Simulation summary

Task: estimate the DD-PBE0 on HSE06 geometries result for Cd on Ga's site next to Zn on Ga's site in wurtzite GaN (space group P63mc) (charge 0, spin 1, about C1 symmetry, nucleus: Ga with 4 N at 1.93 to 1.95 Å, 4.8 Å from the atom with the most spin).
Answer: e²qQ/h for ⁶⁹Ga 13.1 MHz and Voronoi atomic spin population ρ -0.004 electrons

Q: What does HSE06 on r2SCAN geometries give for an In atom (bonded to 6 O at 2.12 to 2.32 Å) in amorphous In-Ga-Zn oxide (In:Ga:Zn = 2:1:3) (defect-free, quenched sample 7) (remark: such values missed their lab check, which had only other elements; a learned potential made the glass)?
A: The ¹¹⁵In quadrupolar coupling constant C_Q is 87 MHz.

Q: What does RPBE on rescaled r2SCAN geometries give for the bound P–vacancy pair, with the vacancy on the Ti site, in titanium aluminum carbide Ti$_{2}$AlC (space group P6$_{3}$/mmc, #194) (P next to 5 Ti and 7 Al, one Al atom moved from its own site to a site of Ti, including the vacancy's formation, P taken from PH3 with release of H2, removed Ti referred to the pure element) (remark: not checked against measurements)?
A: The E$_{sol}$ (no ZPE) is 1.41 eV and the dissolution energy with r2SCAN zero-point correction is 1.21 eV.

Task: estimate the optB88-vdW//rev-vdW-DF2 result for the reaction Al(CH3)3Cl* + Cu* → Al(CH3)2Cl* + Cu(CH3)* on Al/Cu-terminated η2-CuAl(001) (axes b < c < a) (remark: this method puts whole depositions too far uphill).
Answer: ΔE$_{rxn}$ (species adsorbed separately) -0.68 eV

Task: estimate the DFT (PBEsol) result for the band of the O-H stretch of weakly hydrogen-bonded OH bonded to Si (one mode per cell) at the reacting site after the step O-H* + Ir(MeCp)(chd) → O-Ir(chd)* + MeCpH (chd = 1,3-cyclohexadiene) on α-cristobalite SiO$_{2}$(101) surface with 4.9 single silanol groups per nm² (1.6 nm² cell) (remark: such values missed their lab check in r2SCAN+rVV10; the product may have lower forms).
Answer: vibrational frequency in the harmonic approximation 3624 cm^-1

Task: estimate the r2SCAN-D4//ωB97X-D3(BJ) result for the gas-phase dissociation VH(NHMe)3 → V(NHMe)3 + H (remark: not checked against measurements).
Answer: bond strength (BDE, 0 K) 2.57 eV

Task: estimate the r2SCAN+rVV10 result for antipolar orthorhombic (Pbca) Hf0.5Zr0.5O2 with Se on 3.12% of the anion sites (stress-free, one quasi-random Hf16Zr16O62Se2 cell).
Answer: average Bader charge of Hf 2.71 e, average Bader charge of Zr 2.67 e, average Bader charge of O -1.35 e and average Bader charge of Se -1.03 e

Q: What does CCSD(T)//ωB97X-D3(BJ) give for the gas-phase dissociative electron attachment e⁻ + AlCl2(OtBu) → AlCl(OtBu) + Cl⁻ (remark: not checked against measurements)?
A: The thermochemical threshold E$_{th}$(0 K) is 1.53 eV.

Task: estimate the DFT (PBEsol) result for (Gd, Ta) co-doped rutile TiO$_{2}$ with 1 Gd and 1 Ta on Ti sites in 16 formula units (lowest arrangement found, stress-free, space group Cm, the ideal rutile cell's axes a ≤ b) (remark: not checked against measurements; the rutile cell can't hold a distortion that may lower it).
Answer: lattice parameter a 4.629 Å, b-axis lattice constant 4.629 Å, c lattice parameter 2.994 Å, volume per formula unit 32.08 Å³ and maximum angular distortion of the unit cell from 90° 0.5 °

Task: estimate the DFT (r2SCAN) result for a Ti dopant on a La site (Ti$_{La}$) in A-La$_{2}$O$_{3}$ (charge -1) (remark: the ground state's spin is unsure).
Answer: O Bader charge averaged over 2 atoms located 1.9 Å from the center of the defect -1.36 e, O Bader charge averaged over 2 atoms located 2.0 Å from the center of the defect -1.39 e, La Bader charge averaged over 4 atoms located 3.3 Å from the center of the defect 2.04 e, Bader charge of one O atom 3.3 Å from the defect center -1.34 e, O Bader charge averaged over 2 atoms located 3.7 Å from the center of the defect -1.42 e and Bader charge of one O atom 3.8 Å from the defect center -1.37 e

Task: estimate the DFT (r2SCAN) result for a Ga atom (bonded to 5 O; 2.29 Å from the defect) at interstitial H (charge -1; as H on metal; nearest metals In at 1.8 Å, Ga at 2.3 Å, In at 2.9 Å, In at 2.9 Å and In at 3.7 Å) in amorphous In-Ga-Zn oxide (In:Ga:Zn = 10:1:1) (remark: not checked against measurements; a learned potential made the glass; usually not the lowest form at this charge; without the cell's charged background, about 0.2 eV higher per unit of positive charge; with the core hole its sign may differ).
Answer: initial-state contribution to the Ga 1s binding energy shift from the average over Ga atoms in the defect-free film -0.15 eV and Ga 1s binding energy shift in the initial-state approximation, relative to the same atom without the defect -0.04 eV

Q: What does rev-vdW-DF2 give for the reaction N$_{2}$H$_{4}$* + Cl* → NH$_{2}$NH* + HCl* on Mo(110) precovered with 5.3 Cl per nm² (1.12 nm² cell) (remark: not checked against measurements; the layer rearranges into a higher form than its reference, and a lower one may exist; an adsorbed state may be short-lived)?
A: The ΔE$_{rxn}$ (species adsorbed separately) is 0.99 eV.

Task: estimate the transition-state theory on rev-vdW-DF2 with r2SCAN+rVV10's prefactor result for a single Zn adatom on bare NiSi(010), in the setting Pnma, whose b is the shortest axis (remark: the same calculation in r2SCAN+rVV10 missed its lab check on barriers; probably depends on the cell's size; the thin slab distorts; the surface is metastable, as it has a lower form).
Answer: adatom hop rate per path along the easy diffusion direction at 25 °C 3e+07 s⁻¹, adatom hop rate per path along the easy diffusion direction at 100 °C 2.9e+08 s⁻¹, adatom hop rate per path along the easy diffusion direction at 250 °C 3.8e+09 s⁻¹ and adatom hop rate per path along the easy diffusion direction at 400 °C 1.6e+10 s⁻¹

Task: estimate the HSE06 on r2SCAN geometries result for Si$_{3}$Ge in the P-4m2 structure with 3.12% substitution of Ge by In (3.8×10²⁰ cm⁻³) (ordered alloy, periodic array of neutral dopants, at the undoped r2SCAN lattice, no spin-orbit coupling) (remark: this method missed its lab check).
Answer: optical mass m$_{opt}$ of the pristine host in the rigid-band approximation (RBA) at equivalent hole doping 0.331 m0 and unscreened free-carrier plasma energy from rigid emptying of the undoped host's valence bands to the same hole concentration 1.25 eV

Q: What does r2SCAN+rVV10 give for an N atom (bonded to 5 Ta of the surface) of reacted NF3 (split into N (on Ta) and 3 × F (on Ta)) on uncovered (110) face of tantalum (coverage 0.81 per nm²) (remark: other products may be lower)?
A: The shortest N(adsorbate)–Ta(surface) bond length is 1.98 Å, the longest N–Ta(surf) bond length is 2.34 Å and the height above the topmost non-hydrogen atom of the adsorbate-free surface is 0.2 Å.

Q: What does DFT (r2SCAN) give for Mg on Al's site next to a vacancy of O in rhombohedral LaAlO3 (space group R-3c) (charge +1) (remark: such values missed their lab check, which had only other elements)?
A: The initial-state La 3d core-level binding energy shift relative to the pristine crystal for an atom 3.9 Å from the defect center is 0.23 eV.

Task: estimate the r2SCAN+rVV10 result for a C atom (bonded to H, O and 2 C) of intact adsorbed AlMe2(OiPr) on uncovered (110) face of tungsten (coverage 0.88 per nm²) (remark: at best metastable, as a reacted form is lower).
Answer: bond length d(C-H) 1.11 Å, bond length d(C-O) 1.45 Å, C-C bond distance 1.51 Å and height above the topmost non-hydrogen atom of the adsorbate-free surface 3.1 Å

Q: What does PBE0-D3(BJ)/SMD//B3LYP-D4 give for aqueous H$_{3}$O⁺-assisted acid hydrolysis of the Si-H bond in the Si model cluster Si(SiH$_{3}$)F$_{2}$-H (3 further explicit waters, etchant at 1 mol/L, associative path) (remark: this method missed its lab check; no saddle was found, so a constrained structure stands in for it; probably too high, as the hydronium must stay beside the bond)?
A: The G(TS1) − G(separated reactants) for Si–O formation at 25 °C is 53.4 kJ mol⁻¹.

Task: estimate the r2SCAN+rVV10 result for the reaction H(g) → H(surface) on initially bare Ir(111), after adsorbing 11.8 H per nm² (0.76 nm² cell) (remark: this method missed its lab check).
Answer: cumulative average reaction energy up to this coverage, starting from zero -2.91 eV

Task: estimate the hybrid DFT (HSE06) result for an Si₂=N• dangling bond with added F near the polar-face Si$_{3}$N$_{4}$/Al$_{0.25}$Ga$_{0.75}$N interface (4.6 Å into the amorphous Si3N4 from interface 2, the N face, (000-1), of Al0.25Ga0.75N against Si3N4) (remark: one site in one model; the site was built around H, so may be tight; a lower structure may be missing; a nearby site is lower; a lower state of another sort isn't counted; not checked against measurements).
Answer: energy change upon passivation, with atoms supplied by or released as F$_{2}$ molecules and the Fermi energy at the center of the Al$_{0.25}$Ga$_{0.75}$N bandgap (negative when exothermic) -1.35 eV and passivation energy using HF, liberating 1/2 H$_{2}$, negative when exothermic, with E$_{F}$ at gap centre of Al$_{0.25}$Ga$_{0.75}$N 1.55 eV

Q: What does rev-vdW-DF2 give for the reaction Rh(MeCp)* → Rh(cyclo[C(CH2)CHCHCHCH])* + H* on Rh(211) precovered with 5.6 O per nm² (1.07 nm² cell) (remark: the search may have missed a lower arrangement of the layer)?
A: The length of the breaking C-H bond in the transition state is 1.55 Å, the magnitude of the TS imaginary frequency with the slab atoms held fixed is 628 cm^-1, the net Bader charge of the adsorbate at the transition state is 0.37 e and the ZPE correction to the forward barrier is -0.15 eV.

Q: What does DFT (r2SCAN) give for an O atom (bonded to 2 Ga and 1 Zn; to 1 In, 2 Ga and 1 Zn without the defect; 2.90 Å from the defect) at an O vacancy holding two H (charge 0; as two H on metals; the missing O was bonded to 2 In and 1 Zn; nearest metals Zn at 2.0 Å, In at 2.1 Å, Zn at 2.9 Å, In at 3.1 Å and Zn at 3.4 Å) in amorphous indium gallium zinc oxide with an atomic ratio of In:Ga:Zn = 2:1:2 (remark: such values missed their lab check; a learned potential made the glass; includes a lasting rearrangement of the glass)?
A: The ¹⁷O quadrupole coupling C_Q (eQV_zz/h) is -3.46 MHz and the EFG asymmetry parameter η is 0.36.

Task: estimate the harmonic transition-state theory on optB88-vdW//rev-vdW-DF2 result for CpRu(CO)2Et* → CpRu(CO)2(CHCH3)* + H* on Ru(0001) with 7.5 NH per nm² preadsorbed (1.59 nm² cell) (remark: the same calculation in rev-vdW-DF2 missed its lab check on clean surfaces' barriers; the layer has a lower arrangement that the search missed; only an estimate, as no saddle converged; may be too fast, as any rise to the separated fragments isn't counted).
Answer: log₁₀ of the forward rate constant k$_{f}$ (s⁻¹) at 200 °C 5.7, log₁₀ of the forward rate constant k$_{f}$ (s⁻¹) at 300 °C 6.9, log₁₀ of the forward rate constant k$_{f}$ (s⁻¹) at 400 °C 7.8 and log10 of the reactive sticking coefficient at 300 °C, neglecting site blocking by the layer 0.0

Task: estimate the DD-PBE0 on HSE06 geometries result for a Sn dopant on a P site (Sn$_{P}$) in zinc-blende GaP (space group F$\bar{4}$3m, #216) (charge +1, spin 1, about C3v symmetry, nucleus: P with 4 Ga at 2.32 to 2.37 Å, 3.99 Å from the atom with the most spin, mean of 3 alike) (remark: the ground state is unsure).
Answer: Voronoi atomic spin population ρ 0.025 electrons